First-principles data

silver diffusion along the (11-22)[1-100] symmetric tilt grain boundary in hexagonal close-packed ruthenium was studied in PBEsol (remark: the same calculation in r2SCAN missed its lab check), where its ΔE_seg (reference: most stable solute site in bulk Ru, negative = segregation favored) equals -0.45 eV.